Simulation summary

compound; space group; case; theory; remark; specific surface energy [J/m²]
Co4Pt4Ni(110); I4/mmm, tetragonal; 11.2 Å thin film; GAM; -; 2.2
BaTlSb(10-10); P63mc, hexagonal; 12.6 Å thin film; r²SCAN; -; 0.7
NiCu5(100); C2/m, monoclinic; 11.3 Å thin film; LDA; doubtful: it includes the strain energy of another functional's geometry; 2.6
Ti3MoC3N; R3m; (11-20) surface, 7.6 Å film; PET-OMat-S (machine-learned potential); -; 2.9